Calculations on the aqueous cleavage of the Ti-N bond of Ti(NH2)3-NHTi(NH2)3 (a cluster model of a nitrogen-rich nitride of Ti) by HO2⁻ (keeping its O-O bond) (plus 3 explicit H2O, etchant conc. 1 M, route beginning with attachment of the incoming group to the metal) with LC-ωPBE-D3(BJ)/SMD//B3LYP-D4 (remark: this method missed its lab check; includes the metal's uptake of water; the metal may hold too few waters; forms with a further bridge, which can be much lower, were left out) yield a ΔG(I4) relative to reactants at infinite separation, bond intact, new group other than water on the metal, 25 °C of -438.2 kJ/mol, a free energy of the Ti–N bond-breaking transition state TS4 relative to the isolated reactants at 25 °C of -392.4 kJ/mol and a G(product complex) − G(separated reactants) at 25 °C of -421.6 kJ/mol.

Calculations on decohesion between adjacent (111) planes in strontium titanium trioxide (SrTiO₃) (space group Pm3̄m) (cubic perovskite, one atomic plane's atoms partitioned between the two cleaved sides, outermost O on one side and Sr plus O on the other) with DFT (r2SCAN) (remark: not checked against measurements; in r2SCAN the structure is unstable, or nearly so, even before it's strained; may depend on the slab's thickness) yield an ideal work of separation to form two surfaces relaxed with (1×1) periodicity of 3.35 J/m2.

With r2SCAN with a full core hole, we obtain for an O atom (neighbours In at 2.07 Å (which has 4 O), Ga at 2.11 Å (6 O), In at 2.17 Å (6 O), In at 2.21 Å (5 O)) in amorphous In-Ga-O with In:Ga = 3:1 (non-defective cell, melt-quench realization 7, spectrum broadened by 1 eV, photon energies calibrated using the experimental ZnO peak) (remark: not checked against measurements; a learned potential made the glass) an O K-edge XANES peak height (absolute cross section, peak 1 of 4) of 0.93 Mb, a maximum cross-section σ_max of O K-edge absorption peak 2 of 4 of 0.89 Mb, a maximum cross-section of the 3rd of 4 peaks in the O K-edge absorption spectrum of 0.74 Mb and a peak absorption cross section σ_peak at the oxygen K edge (4th peak out of 4) of 0.37 Mb.

With r2SCAN on r2SCAN+rVV10 geometries, we obtain for a C atom (bonded to 2 H, C and Zn, and to Hf of the surface) of intact adsorbed ZnEt2 on monoclinic HfO₂ with a fluorinated (001) face carrying bridging fluorine at an areal density of 7.6 nm⁻² (coverage = 0.95/nm2) (remark: one of several forms of this termination; the surface is metastable, as it has a lower form) a ground-state partial charge on C from Bader analysis of -0.45 e, a Bader atomic charge q(C) in the core-hole final state, hole charge counted of -1.19 e and a core-hole-induced increase in the adsorbate's Bader electron count (overestimates CT) of 0.18.

Calculations on a Ga atom (bonded to 5 O; 3.70 Å from the defect) at an O vacancy (charge 0; the missing O was bonded to 3 In and 1 Ga; nearest metals In at 1.9 Å, In at 2.1 Å, In at 2.4 Å, Ga at 2.4 Å and Ga at 3.7 Å) in a-In–Ga–Zn–O with cation ratio In:Ga:Zn = 3:2:1 with LAK on r2SCAN geometries (remark: such values missed their lab check; a learned potential made the glass; it may ionize in a larger cell) yield a C_Q(⁷¹Ga) of -22.7 MHz.

Calculations on the gas-phase dissociation S(NHMe)(NEtMe)⁻ (in loosely held pieces) → S(NEtMe) + NHMe⁻ with ωB97M-V//ωB97X-D3(BJ) (remark: not checked against measurements; the ion is at best metastable) yield a fragmentation energy at 0 K of 1.34 eV.

Calculations on an N atom (in C4H12N2Sn; bonded to 2 C and Sn; one of 2 alike) of the adsorbed product of the step O-H* + O-Sn(NMe2)3* → (O)2Sn(NMe2)2* + HNMe2 (earlier: Sn(NMe2)4 binds at O-H and loses NMe2 as HNMe2) on hydroxylated β-Ga₂O₃(010) surface with 5.8 terminal and 5.8 bridging OH groups per nm² (coverage = 0.73/nm2) with HSE06 ΔSCF on r2SCAN+rVV10 geometries (remark: not checked against measurements; the product may have lower forms) yield a N 1s BE shift vs. N bonded to 2 C and Sn in Sn(NMe2)4(g) of -1.01 eV.

With r2SCAN on HSE06 geometries, we obtain for a fluorine-on-oxygen substitution adjacent to a magnesium-on-zirconium substitution in monoclinic zirconium(IV) oxide (charge 0, spin 1/2, on the O site with 3 Zr at a mean 2.09 Å, about C1 symmetry, nucleus: Zr with 7 O at 2.05 to 2.25 Å, 2.25 Å from the atom with the most spin) (remark: this charge is never the stable one; the isotropic part is numerically unsure by about 3 MHz; the isotropic part lacks core polarization; in a test radical the isotropic part was over 25% off the all-electron value) an a_iso(⁹¹Zr) of 9.63 MHz.